When Si-site Ti in TaSi2 (P6222, No. 180) is calculated with DFT-r2SCAN, the ΔV_rel, 243-site supercell is 6.1 Å^3, the d_min(defect–Si) is 2.61 Å, the distance of the Ti defect atom from the centre of its site is 0.11 Å and the net atomic charge of the Ti defect atom from Bader analysis is 1.18 e.

When the reaction O-H* + Ru(tmm)(CO)3 → O-Ru(CO)3(tmm·H)* (Ru(tmm)(CO)3 = tricarbonyl(trimethylenemethane)ruthenium) at a full inhibitor layer of benzotriazole (bound by benzotriazole + OH* → C6H4N3* + H2O; 2.1 per nm²), less one molecule per cell, on amorphous SiO2 with 4.1 OH/nm² (1.45 nm² cell) is calculated with HSE06-D3(BJ)//r2SCAN+rVV10 (remark: not checked against measurements; a lower path may exist; one patch of a glass that a learned potential made; the reference layer relaxed to a lower form; the slab has a lower form), the TS energy relative to separated reactants is 0.90 eV, the activation energy from the adsorbed state is 1.67 eV and the TS energy on the inhibited surface relative to that on the uninhibited surface, each at its best site is 0.78 eV.

When a Br atom (bonded to 3 Ir of the surface) of adsorbed atomic Br on bare Ir(111) (coverage 0.98 per nm²) is calculated with RPBE ΔSCF on r2SCAN+rVV10 geometries, the Fermi-referenced Br 3d5/2 XPS binding energy calibrated to a single measured peak is 69.38 eV.

We ran DFT-PBEsol on W6 adsorbed on single-layer 1T-HfS2 (lowest form found, unreacted with the surface) (remark: the same calculation in r2SCAN+rVV10 missed its lab check; rests on an intact structure that is metastable against reacting with the surface) and found that its binding energy per atom relative to isolated adatoms (positive = bound) is 0.80 eV, its E_(N−1) + E_1 − E_N (adsorbed clusters and isolated adatom) is 1.84 eV, its formation energy per atom with respect to bulk metal is 2.67 eV, its per-atom atomization energy of the supported cluster, to free atoms and the bare surface is 6.47 eV, its dissociation energy into adsorbed 4-atom and 2-atom clusters is 3.74 eV and its dissociation energy into adsorbed 3-atom and 3-atom clusters is 4.07 eV.